First-principles data

Calculations on the (010) facet of Fe₄Co₃PtNi₂ (space group Amm2, No. 38) (3.6 Å slab) with PBEsol yield a work function φ of 4.8 eV.

Calculations on the (001) facet of CuIn₂Sb₂ (space group P2₁/c, No. 14) (11.2 Å slab) with PBEsol yield a work function φ of 3.9 eV.

Calculations on the (110) facet of WSnS₃Se (space group Imm2, No. 44) (15.3 Å slab) with HSE06 yield a work function φ of 5.7 eV.

Calculations on the (010) facet of Sc₄BBr₃Cl₂ (space group C2/m, No. 12) (7.2 Å slab) with TM yield a work function φ of 2.9 eV.